Calculated properties

crystal	system	method	remark	initial-state O 1s binding-energy shift (relative to its element's mean in the defect-free film) [eV]	initial-state O 1s binding-energy shift (relative to the same atom without the defect) [eV]
amorphous In-Ga-Zn oxide (In:Ga:Zn = 2:1:3)	O atom (bonded to 2 In, 1 Ga and 1 Zn; 3.56 Å from the defect) at an O vacancy (charge 0; the missing O was bonded to 1 In and 2 Zn; nearest metals Zn at 1.2 Å, In at 1.8 Å, Zn at 2.5 Å, Zn at 3.3 Å and Zn at 3.3 Å)	DFT (r2SCAN)	not checked against measurements; a learned potential made the glass; with the core hole its sign may differ	0.28	-0.20